Compound & Method & Remark & Thermochemical threshold at 0 K [eV] \\
\hline
dissociative electron attachment to gas-phase SiH$_3$(NiPr$_2$) forming NiPr$_2$⁻ and SiH$_3$ & ωB97M-V//ωB97X-D3(BJ) & not checked against measurements & 3.05 \\